With r2SCAN+SOC, we obtain for n-type conduction in Ga5P3Se3 (space group Pmm2, No. 25) a peak τ-scaled power factor σS²/τ at 300 K under the constraint abs(S) ≥ 100 μV K⁻¹ of 2.5 ×10¹⁰ W/(m K² s) and a peak τ-scaled power factor σS²/τ at 600 K under the constraint abs(S) ≥ 100 μV K⁻¹ of 41 ×10¹⁰ W/(m K² s).